La2SbTe3 [P4/nmm, #129]
functional: HSE06 hybrid DFT
density of electronic states g(E) within roughly 0.4 eV on either side of the Fermi level: 0.147 states/eV per atom

Ag5Pt7 [Cm, #8]
functional: r2SCAN meta-GGA
density of electronic states g(E) within roughly 0.4 eV on either side of the Fermi level: 0.801 states/eV per atom

SnAu2Ti [P4/mmm, #123], neutral V_{Au} center, 32 atoms per supercell
functional: SOGGA11
density of electronic states g(E) within roughly 0.4 eV on either side of the Fermi level: 0.731 states/eV per atom

Sn2SSeTe2 [C2/m, #12], neutral S_{Sn} center (next to 2 Se and 4 Te), 36 atoms per supercell
functional: SOGGA
density of electronic states g(E) within roughly 0.4 eV on either side of the Fermi level: 0.295 states/eV per atom

Ti5Ir6Zn [C2/m], neutral Zn-on-Ti antisite (site 3 of 3), 24-atom cell
functional: HSE03
density of electronic states g(E) within roughly 0.4 eV on either side of the Fermi level: 0.354 states/eV per atom

GeSi7C7Sn [Pmm2, #25]
functional: MS0
density of electronic states g(E) within roughly 0.4 eV on either side of the Fermi level: 0.078 states/eV per atom

ZrHf2N [Pnna, #52], neutral V_{N} center, 32 atoms per supercell
functional: r2SCAN meta-GGA
density of electronic states g(E) within roughly 0.4 eV on either side of the Fermi level: 0.587 states/eV per atom

ZnRhFeTa [F-43m, #216], Nb_{Ta} center, substituted fraction x = 1/8
functional: DFT (PBEsol)
density of electronic states g(E) within roughly 0.4 eV on either side of the Fermi level: 0.325 states/eV per atom

Ru6ZrP4 [P-6m2, #187], neutral P_{Ru} center (4-fold site), 33 atoms per supercell
functional: N12
density of electronic states g(E) within roughly 0.4 eV on either side of the Fermi level: 0.448 states/eV per atom

Al2CuNiPt2 [R3m, #160], neutral V_{Al} center (site 1 of 2), 24 atoms per supercell
functional: r2SCAN+SOC
density of electronic states g(E) within roughly 0.4 eV on either side of the Fermi level: 0.583 states/eV per atom

SnZrHf2Se8 [P2/m, #10], P_{Se} center (site 2 of 4), substituted fraction x = 1/16
functional: r2SCAN+D3(BJ)
density of electronic states g(E) within roughly 0.4 eV on either side of the Fermi level: 0.280 states/eV per atom

AlB2-type NbB2 [P6/mmm, #191]
functional: OFR2
density of electronic states g(E) within roughly 0.4 eV on either side of the Fermi level: 0.323 states/eV per atom

BiPt9Hf2 [P4/mmm, #123], neutral Hf_{Pt} center (site 3 of 4), 24 atoms per supercell
functional: HSE06 hybrid DFT
density of electronic states g(E) within roughly 0.4 eV on either side of the Fermi level: 0.369 states/eV per atom

Al4NiPtIr2 [P4mm, #99]
functional: r2SCAN+rVV10
density of electronic states g(E) within roughly 0.4 eV on either side of the Fermi level: 0.269 states/eV per atom

La8As3P3N [R-3m]
functional: HSE06 hybrid DFT
density of electronic states g(E) within roughly 0.4 eV on either side of the Fermi level: 0.489 states/eV per atom

InNi2Cu [Cmcm, #63]
functional: DFT (PBEsol)
density of electronic states g(E) within roughly 0.4 eV on either side of the Fermi level: 0.567 states/eV per atom
mixing enthalpy with respect to P63/mmc Cu3In and P63/mmc Ni3In: -24.98 meV per atom

Rh2Sb [Pnma, #62], (100) facet, 11.4 Å slab
functional: rev-vdW-DF2
density of electronic states g(E) within roughly 0.4 eV on either side of the Fermi level: 0.894 states/eV per atom

ZrY2Sb3 [I4/mmm, #139], P_{Sb} center (next to 2 Y and 4 Zr), substituted fraction x = 1/15
functional: BEEF-vdW
density of electronic states g(E) within roughly 0.4 eV on either side of the Fermi level: 0.291 states/eV per atom

Zn15AlSc4Ca4 [R3m, #160]
functional: MS-PBEl
remark: doubtful: the average over energy may be far from the value at the Fermi level itself, and can even change the other way
density of electronic states g(E) within roughly 0.4 eV on either side of the Fermi level: 0.508 states/eV per atom

orthorhombic CuLa2O4, Hf_{Cu} center, substituted fraction x = 1/4
functional: DFT (PBEsol)
density of electronic states g(E) within roughly 0.4 eV on either side of the Fermi level: 0.106 states/eV per atom

InMgCa [P31m, #157], neutral Ca_{Mg} center, 27 atoms per supercell
functional: r2SCAN-L
density of electronic states g(E) within roughly 0.4 eV on either side of the Fermi level: 0.594 states/eV per atom

SnGaAg2Se4 [I-4, #82]
functional: TM
density of electronic states g(E) within roughly 0.4 eV on either side of the Fermi level: 0.310 states/eV per atom

Nb [Im-3m], Lu substituting for Nb, 1 in 32
functional: HSE06 hybrid DFT
density of electronic states g(E) within roughly 0.4 eV on either side of the Fermi level: 1.155 states/eV per atom

W2Ir2PO9 [Cm, #8], large pair separation
functional: r2SCAN meta-GGA
density of electronic states g(E) within roughly 0.4 eV on either side of the Fermi level: 0.310 states/eV per atom
E_int of the pair (< 0 for attraction): 0.987 eV